With DFT-PBEsol, we obtain for Fe6GaSn [P4/mmm] a mass density of 8.932 g/cc, a mean nearest-neighbor separation of 2.485 Å, a lattice parameter a of 4.025 Å, a unit-cell parameter c of 6.008 Å and an average distance from the Ga site to its 8 nearest neighbors of 2.458 Å.

With DFT-r2SCAN, we obtain for In$_4$Cd$_3$ [R$\bar{3}$m] (at 3 gigapascals) a mass density of 8.001 g/cc, a mean nearest-neighbor separation of 3.101 Å and a relative change in volume ΔV/V$_0$ of -6.613 %.

With r2SCAN+D3(BJ), we obtain for 1T-TiSe2 [P-3m1] (at 4 GPa, started as P-3c1) a mass density of 5.697 g/cc, a mean nearest-neighbor separation of 2.520 Å and a shortest Ti nearest-neighbor distance of 2.520 Å. When TiSe2 (hexagonal, P-3m1) at ambient pressure is measured, the density is 5.26 g/cm³.

Calculations on Ba$_7$Y$_3$S$_2$ [Cmmm] with DFT-PBEsol yield a mass density of 4.081 g/cc, a mean nearest-neighbor separation of 3.234 Å, a lattice parameter a of 6.030 Å, a lattice constant b of 28.67 Å, a unit-cell parameter c of 6.083 Å and an average distance from the S site to its 6 nearest neighbors of 3.026 Å.

With DFT-r2SCAN, we obtain for IrAgCu$_2$Ga$_4$ [P3m1] a mass density of 9.570 g/cc, a mean nearest-neighbor separation of 2.535 Å, a lattice parameter a of 4.223 Å, a unit-cell parameter c of 7.932 Å and an average distance from the Ga site to its first coordination shell of 2.828 Å.

Calculations on Gd$_6$TaO$_{12}$ [R$\bar{3}$] with DFT-PBEsol yield a mass density of 8.349 g/cc, a mean nearest-neighbor separation of 2.140 Å, a lattice parameter a of 9.833 Å, a unit-cell parameter c of 9.380 Å and an average distance from the Gd site to its 7 nearest neighbors of 2.347 Å.

Calculations on MgIr2O6 [P-421m] with DFT-r2SCAN yield a mass density of 8.664 g/cc, a mean nearest-neighbor separation of 1.932 Å, a lattice parameter a of 4.538 Å and a unit-cell parameter c of 9.397 Å.

Calculations on CoPdSi$_2$ [P4mm] with DFT-r2SCAN yield a mass density of 7.308 g/cc, a mean nearest-neighbor separation of 2.333 Å, a lattice parameter a of 3.168 Å, a unit-cell parameter c of 5.016 Å and an average distance from the Co site to its 10 nearest neighbors of 2.581 Å.

Calculations on Fe$_4$Pt$_3$Mn [Pmmm] with DFT-r2SCAN yield a mass density of 12.93 g/cc, a mean nearest-neighbor separation of 2.666 Å, a lattice parameter a of 3.805 Å, a lattice constant b of 3.806 Å, a unit-cell parameter c of 7.659 Å and an average distance from the Mn site to its 12 nearest neighbors of 2.693 Å.

Calculations on BaTaIrO$_6$ [P312] with DFT-PBEsol yield a mass density of 7.285 g/cc, a lattice parameter a of 5.300 Å and a unit-cell parameter c of 5.682 Å.

Calculations on Ta$_{12}$Os$_3$Ir [I4/mmm] with DFT-r2SCAN yield a mass density of 17.95 g/cc, a mean nearest-neighbor separation of 2.789 Å, a lattice parameter a of 6.437 Å, a unit-cell parameter c of 13.10 Å and an average distance from the Ir site to its 8 nearest neighbors of 2.791 Å.

With DFT-r2SCAN, we obtain for BAlPSb [Fmm2] a mass density of 4.098 g/cc, a mean nearest-neighbor separation of 2.203 Å, a lattice parameter a of 7.548 Å, a lattice constant b of 7.584 Å and a unit-cell parameter c of 21.58 Å.

With DFT-PBEsol, we obtain for V$_5$Mn$_3$ [P4/mmm] a mass density of 7.394 g/cc, a mean nearest-neighbor separation of 2.459 Å, a lattice parameter a of 2.855 Å, a unit-cell parameter c of 11.56 Å and an average distance from the V site to its first coordination shell of 2.604 Å.

Calculations on C$_2$N$_2$Te [Cmce] with HSE06+D3 yield a mass density of 2.609 g/cc, a mean nearest-neighbor separation of 1.341 Å, a lattice parameter a of 9.109 Å, a lattice constant b of 7.230 Å, a unit-cell parameter c of 13.89 Å and an average distance from the Te site to its 2 nearest neighbors of 2.084 Å.

Calculations on Ti$_3$SbO$_2$ [P$\bar{3}$m1] with DFT-r2SCAN yield a mass density of 6.404 g/cc, a mean nearest-neighbor separation of 2.264 Å, a lattice parameter a of 3.082 Å, a unit-cell parameter c of 9.371 Å and an average distance from the Sb site to its 6 nearest neighbors of 2.925 Å.

Calculations on BaGd$_2$Se$_3$ [P$\bar{3}$m1] with DFT-PBEsol (remark: not the ground state) yield a mass density of 7.093 g/cc, a mean nearest-neighbor separation of 2.953 Å, a lattice parameter a of 4.190 Å, a unit-cell parameter c of 10.60 Å and an average distance from the Gd site to its 6 nearest neighbors of 2.906 Å.